Simulation summary

polar orthorhombic ZrO$_{2}$ (space group Pca2_1) with 3.12% of the cations replaced by Sc and 3.12% by Ta, mechanically free, single SQS configuration Zr$_{30}$ScTaO$_{64}$, uniform polarization flip, spacer layers turn polar and polar layers turn into spacers
functional: DFT-PBEsol
remark: the same calculation in r2SCAN+rVV10 missed its lab check; another path to the same state is lower; real films switch at far lower fields
intrinsic switching field from the maximum slope of the energy path, forward: 14.9 MV/cm
intrinsic E$_{c}$ from the steepest slope of the path (backward): 14.7 MV/cm

Pca21-phase Hf$_{0.5}$Zr$_{0.5}$O$_{2}$ doped with 6.25% La and 6.25% Ga (cation-site basis) and containing 3.12% compensating O vacancies (O-site basis), mechanically free, single SQS configuration Hf$_{14}$Zr$_{14}$La$_{2}$Ga$_{2}$O$_{62}$, uniform polarization flip, spacer layers turn polar and polar layers turn into spacers
functional: r2SCAN+rVV10
remark: this method missed its lab check; real films switch at far lower fields
intrinsic switching field from the maximum slope of the energy path, forward: 9.3 MV/cm
intrinsic E$_{c}$ from the steepest slope of the path (backward): 6.6 MV/cm

polar orthorhombic (Pca21) ZrO2 with Sc on 6.25% of the cation sites and compensating vacancies on 1.56% of the O sites, (111) film at 0% biaxial strain, one quasi-random Zr30Sc2O63 cell, uniform polarization reversal with oxygen crossing the cation planes, through Pbcm
functional: DFT-r2SCAN
remark: the same calculation in r2SCAN+rVV10 missed its lab check; real films switch at far lower fields
intrinsic switching field from the maximum slope of the energy path, forward: 15.8 MV/cm
intrinsic E$_{c}$ from the steepest slope of the path (backward): 15.2 MV/cm

HfO$_{2}$ (Pca2₁) doped with Si at 6.25% of the cation sublattice, ε = +1% (biaxial), (111) film, Hf$_{30}$Si$_{2}$O$_{64}$ SQS supercell, uniform P reversal along the tetragonal-mediated path
functional: r2SCAN+rVV10
remark: this method missed its lab check; the path passes a structure below both polar states; the tetragonal structure is distorted; real films switch at far lower fields
intrinsic switching field from the maximum slope of the energy path, forward: 35.2 MV/cm
intrinsic E$_{c}$ from the steepest slope of the path (backward): 14.3 MV/cm

polar orthorhombic (Pca21) Hf0.5Zr0.5O2 with Mg on 3.12% of the cation sites and compensating vacancies on 1.56% of the O sites, stress-free, one quasi-random Zr16Hf15MgO63 cell, uniform polarization reversal through the tetragonal structure
functional: DFT (LDA)
remark: the same calculation in r2SCAN+rVV10 missed its lab check; real films switch at far lower fields
intrinsic switching field from the maximum slope of the energy path, forward: 10.7 MV/cm
intrinsic E$_{c}$ from the steepest slope of the path (backward): 9.8 MV/cm

wurtzite GaN with Lu on 50% of the cation sites, stress-free, one quasi-random Ga24Lu24N48 cell, uniform polarization reversal through the layered hexagonal structure
functional: DFT-r2SCAN
remark: the same calculation in r2SCAN+rVV10 missed its lab check; real films switch at far lower fields
intrinsic switching field from the maximum slope of the energy path, forward: 12.5 MV/cm
intrinsic E$_{c}$ from the steepest slope of the path (backward): 12.5 MV/cm

B-doped wurtzite AlN with B on 8.33% of cation sites, (0001) film, -1% biaxial strain, Al$_{44}$B$_{4}$N$_{48}$ SQS cell, homogeneous polarization switching via the h-BN-like structure
functional: DFT-r2SCAN
remark: the same calculation in r2SCAN+rVV10 missed its lab check; real films switch at far lower fields
intrinsic switching field from the maximum slope of the energy path, forward: 40.9 MV/cm
intrinsic E$_{c}$ from the steepest slope of the path (backward): 41.1 MV/cm

wurtzite AlN with Be on 6.25% of the cation sites and compensating vacancies on 2.08% of the N sites, stress-free, one quasi-random Al45Be3N47 cell, uniform polarization reversal through the layered hexagonal structure
functional: r2SCAN+rVV10
remark: this method missed its lab check; real films switch at far lower fields
intrinsic switching field from the maximum slope of the energy path, forward: 27.7 MV/cm
intrinsic E$_{c}$ from the steepest slope of the path (backward): 27.6 MV/cm

polar orthorhombic (Pca21) ZrO2 with Ti on 3.12% of the cation sites, stress-free, one quasi-random Zr31TiO64 cell, uniform polarization reversal with oxygen crossing the cation planes, through Pbcm
functional: r2SCAN+rVV10
remark: this method missed its lab check; real films switch at far lower fields
intrinsic switching field from the maximum slope of the energy path, forward: 13.0 MV/cm
intrinsic E$_{c}$ from the steepest slope of the path (backward): 13.0 MV/cm

Pca2₁ HfO$_{2}$, (011) film, biaxial strain ε = +1%, uniform switching, oxygen passing through the cation planes via the Pbcm structure
functional: DFT-r2SCAN
remark: the same calculation in r2SCAN+rVV10 missed its lab check; real films switch at far lower fields
intrinsic switching field from the maximum slope of the energy path, forward: 18.0 MV/cm
intrinsic E$_{c}$ from the steepest slope of the path (backward): 18.0 MV/cm

Nd-doped wurtzite AlN with Nd on 8.33% of cation sites, cell relaxed to zero stress, single Al$_{44}$Nd$_{4}$N$_{48}$ SQS, all units switched together via the layered hexagonal phase
functional: DFT-PBEsol
remark: the same calculation in r2SCAN+rVV10 missed its lab check; real films switch at far lower fields
intrinsic switching field from the maximum slope of the energy path, forward: 27.0 MV/cm
intrinsic E$_{c}$ from the steepest slope of the path (backward): 26.8 MV/cm

polar o-ZrO$_{2}$ with 6.25% of the cations replaced by Ga and 1.56% of the O sites left vacant as compensation, fully relaxed, one Zr$_{30}$Ga$_{2}$O$_{63}$ SQS, uniform shift-across (SA) switching path through Pbcm, O passing through the cation planes
functional: DFT-PBEsol
remark: the same calculation in r2SCAN+rVV10 missed its lab check; real films switch at far lower fields
intrinsic switching field from the maximum slope of the energy path, forward: 14.8 MV/cm
intrinsic E$_{c}$ from the steepest slope of the path (backward): 13.0 MV/cm

(Be, Hf)-codoped w-AlN with Be on 4.17% and Hf on 4.17% of cation sites, cell relaxed to zero stress, single Al$_{44}$Be$_{2}$Hf$_{2}$N$_{48}$ SQS, all units switched together via the layered hexagonal phase
functional: r2SCAN+rVV10
remark: this method missed its lab check; real films switch at far lower fields
intrinsic switching field from the maximum slope of the energy path, forward: 26.9 MV/cm
intrinsic E$_{c}$ from the steepest slope of the path (backward): 27.1 MV/cm

polar o-HfO$_{2}$ with 6.25% of the cations replaced by Al and 1.56% of the O sites left vacant as compensation, film orientation (001), biaxial strain -1%, one Hf$_{30}$Al$_{2}$O$_{63}$ SQS, switching path: uniform, polar ↔ spacer layer swap
functional: DFT-PBEsol
remark: the same calculation in r2SCAN+rVV10 missed its lab check; real films switch at far lower fields
intrinsic switching field from the maximum slope of the energy path, forward: 10.8 MV/cm
intrinsic E$_{c}$ from the steepest slope of the path (backward): 8.6 MV/cm

polar o-HfO$_{2}$ with 12.5% of the cations replaced by Yb and 3.12% of the O sites left vacant as compensation, fully relaxed, one Hf$_{28}$Yb$_{4}$O$_{62}$ SQS, uniform shift-across (SA) switching path through Pbcm, O passing through the cation planes
functional: DFT-PBEsol
remark: the same calculation in r2SCAN+rVV10 missed its lab check; real films switch at far lower fields
intrinsic switching field from the maximum slope of the energy path, forward: 26.2 MV/cm
intrinsic E$_{c}$ from the steepest slope of the path (backward): 29.6 MV/cm

polar orthorhombic HfO$_{2}$ (space group Pca2_1) with 12.5% of the cations replaced by Gd and 12.5% by Ta, fully relaxed, one Hf$_{24}$Gd$_{4}$Ta$_{4}$O$_{64}$ SQS, uniform shift-across (SA) switching path through Pbcm, O passing through the cation planes
functional: r2SCAN+rVV10
remark: this method missed its lab check; real films switch at far lower fields
intrinsic switching field from the maximum slope of the energy path, forward: 16.4 MV/cm
intrinsic E$_{c}$ from the steepest slope of the path (backward): 17.1 MV/cm

polar orthorhombic (Pca21) ZrO2 with Sr on 3.12% of the cation sites and compensating vacancies on 1.56% of the O sites, (001) film at +1% biaxial strain, one quasi-random Zr31SrO63 cell, uniform polarization reversal through the tetragonal structure
functional: r2SCAN+rVV10
remark: this method missed its lab check; the tetragonal structure is distorted; real films switch at far lower fields
intrinsic switching field from the maximum slope of the energy path, forward: 9.3 MV/cm
intrinsic E$_{c}$ from the steepest slope of the path (backward): 4.7 MV/cm

polar o-Hf$_{0.5}$Zr$_{0.5}$O$_{2}$ with 6.25% of the cations replaced by La and 1.56% of the O sites left vacant as compensation, biaxially strained (+2%) (111) film, single Hf$_{15}$Zr$_{15}$La$_{2}$O$_{63}$ SQS, coherent polarization reversal, O-crossing path through Pbcm (cation planes traversed)
functional: DFT-PBEsol
remark: the same calculation in r2SCAN+rVV10 missed its lab check; real films switch at far lower fields
intrinsic switching field from the maximum slope of the energy path, forward: 17.8 MV/cm
intrinsic E$_{c}$ from the steepest slope of the path (backward): 16.5 MV/cm

(Zn, Si)-codoped w-GaN with Zn on 25% and Si on 25% of cation sites, cell relaxed to zero stress, single Ga$_{24}$Zn$_{12}$Si$_{12}$N$_{48}$ SQS, all units switched together via the layered hexagonal phase
functional: r2SCAN+rVV10
remark: this method missed its lab check; real films switch at far lower fields
intrinsic switching field from the maximum slope of the energy path, forward: 45.2 MV/cm
intrinsic E$_{c}$ from the steepest slope of the path (backward): 46.3 MV/cm

ZrO$_{2}$ (Pca2₁) doped with Ge at 6.25% of the cation sublattice, film orientation (111), biaxial strain 0%, one Zr$_{30}$Ge$_{2}$O$_{64}$ SQS, switching path: uniform, polar ↔ spacer layer swap
functional: DFT (LDA)
remark: the same calculation in r2SCAN+rVV10 missed its lab check; real films switch at far lower fields
intrinsic switching field from the maximum slope of the energy path, forward: 6.3 MV/cm
intrinsic E$_{c}$ from the steepest slope of the path (backward): 6.3 MV/cm

polar o-Hf$_{0.5}$Zr$_{0.5}$O$_{2}$ with 6.25% of the cations replaced by Y and 1.56% of the O sites left vacant as compensation, ε = +1% (biaxial), (111) film, Hf$_{15}$Zr$_{15}$Y$_{2}$O$_{63}$ SQS supercell, uniform P reversal along the tetragonal-mediated path
functional: r2SCAN+rVV10
remark: this method missed its lab check; real films switch at far lower fields
intrinsic switching field from the maximum slope of the energy path, forward: 10.4 MV/cm
intrinsic E$_{c}$ from the steepest slope of the path (backward): 8.4 MV/cm

wurtzite Ga0.75Sc0.25N with Lu on 2.08% of the cation sites, stress-free, one quasi-random Ga35Sc12LuN48 cell, uniform polarization reversal through the layered hexagonal structure
functional: DFT-PBEsol
remark: the same calculation in r2SCAN+rVV10 missed its lab check; real films switch at far lower fields
intrinsic switching field from the maximum slope of the energy path, forward: 22.7 MV/cm
intrinsic E$_{c}$ from the steepest slope of the path (backward): 22.6 MV/cm

B-doped wurtzite GaN with B on 16.7% of cation sites, cell relaxed to zero stress, single Ga$_{40}$B$_{8}$N$_{48}$ SQS, all units switched together via the layered hexagonal phase
functional: DFT-r2SCAN
remark: the same calculation in r2SCAN+rVV10 missed its lab check; real films switch at far lower fields
intrinsic switching field from the maximum slope of the energy path, forward: 35.8 MV/cm
intrinsic E$_{c}$ from the steepest slope of the path (backward): 34.4 MV/cm

wurtzite ZnO with Be on 41.7% of the cation sites, stress-free, one quasi-random Zn28Be20O48 cell, uniform polarization reversal through the layered hexagonal structure
functional: DFT-r2SCAN
remark: the same calculation in r2SCAN+rVV10 missed its lab check; real films switch at far lower fields
intrinsic switching field from the maximum slope of the energy path, forward: 29.7 MV/cm
intrinsic E$_{c}$ from the steepest slope of the path (backward): 31.2 MV/cm

Lu-doped wurtzite AlN with Lu on 25% of cation sites, cell relaxed to zero stress, single Al$_{36}$Lu$_{12}$N$_{48}$ SQS, all units switched together via the layered hexagonal phase
functional: r2SCAN+rVV10
remark: this method missed its lab check; real films switch at far lower fields
intrinsic switching field from the maximum slope of the energy path, forward: 23.5 MV/cm
intrinsic E$_{c}$ from the steepest slope of the path (backward): 21.9 MV/cm

Pca2_1 ZrO$_{2}$:Nb with 12.5% Nb and 3.12% charge-compensating vacancies, both on the cation sublattice, stress-free, single Zr$_{27}$Nb$_{4}$O$_{64}$ special quasirandom structure, collective polarization reversal through the nonpolar tetragonal intermediate
functional: r2SCAN+rVV10
remark: this method missed its lab check; the tetragonal structure is distorted; real films switch at far lower fields
intrinsic switching field from the maximum slope of the energy path, forward: 8.7 MV/cm
intrinsic E$_{c}$ from the steepest slope of the path (backward): 10.1 MV/cm

wurtzite AlN with B on 16.7% of the cation sites, (0001) film at +2% biaxial strain, one quasi-random Al40B8N48 cell, uniform polarization reversal through the layered hexagonal structure
functional: DFT-r2SCAN
remark: the same calculation in r2SCAN+rVV10 missed its lab check; real films switch at far lower fields
intrinsic switching field from the maximum slope of the energy path, forward: 32.1 MV/cm
intrinsic E$_{c}$ from the steepest slope of the path (backward): 31.9 MV/cm

Pca21-phase Hf$_{0.5}$Zr$_{0.5}$O$_{2}$ doped with 6.25% Y and 3.12% Ce (cation-site basis) and containing 1.56% compensating O vacancies (O-site basis), stress-free, single Zr$_{15}$Hf$_{14}$Y$_{2}$CeO$_{63}$ special quasirandom structure, collective polarization reversal through the nonpolar tetragonal intermediate
functional: DFT-PBEsol
remark: the same calculation in r2SCAN+rVV10 missed its lab check; real films switch at far lower fields
intrinsic switching field from the maximum slope of the energy path, forward: 9.8 MV/cm
intrinsic E$_{c}$ from the steepest slope of the path (backward): 6.7 MV/cm

ZrO$_{2}$ (Pca2₁) doped with Ce at 6.25% of the cation sublattice, mechanically free, single SQS configuration Zr$_{30}$Ce$_{2}$O$_{64}$, uniform polarization flip, spacer layers turn polar and polar layers turn into spacers
functional: r2SCAN+rVV10
remark: this method missed its lab check; real films switch at far lower fields
intrinsic switching field from the maximum slope of the energy path, forward: 8.6 MV/cm
intrinsic E$_{c}$ from the steepest slope of the path (backward): 8.5 MV/cm

In-doped wurtzite AlN with In on 8.33% of cation sites, (0001) film, -1% biaxial strain, Al$_{44}$In$_{4}$N$_{48}$ SQS cell, homogeneous polarization switching via the h-BN-like structure
functional: DFT-PBEsol
remark: the same calculation in r2SCAN+rVV10 missed its lab check; real films switch at far lower fields
intrinsic switching field from the maximum slope of the energy path, forward: 40.6 MV/cm
intrinsic E$_{c}$ from the steepest slope of the path (backward): 40.6 MV/cm

polar orthorhombic HfO$_{2}$ (space group Pca2_1) with 6.25% of the cations replaced by Al and 6.25% by Ta, fully relaxed, one Hf$_{28}$Al$_{2}$Ta$_{2}$O$_{64}$ SQS, uniform shift-across (SA) switching path through Pbcm, O passing through the cation planes
functional: DFT-r2SCAN
remark: the same calculation in r2SCAN+rVV10 missed its lab check; real films switch at far lower fields
intrinsic switching field from the maximum slope of the energy path, forward: 17.3 MV/cm
intrinsic E$_{c}$ from the steepest slope of the path (backward): 17.7 MV/cm

Pca21-phase Hf$_{0.5}$Zr$_{0.5}$O$_{2}$ doped with 6.25% Al and 6.25% Y (cation-site basis) and containing 3.12% compensating O vacancies (O-site basis), fully relaxed, one Hf$_{14}$Zr$_{14}$Al$_{2}$Y$_{2}$O$_{62}$ SQS, uniform shift-across (SA) switching path through Pbcm, O passing through the cation planes
functional: DFT-PBEsol
remark: the same calculation in r2SCAN+rVV10 missed its lab check; real films switch at far lower fields
intrinsic switching field from the maximum slope of the energy path, forward: 15.2 MV/cm
intrinsic E$_{c}$ from the steepest slope of the path (backward): 16.2 MV/cm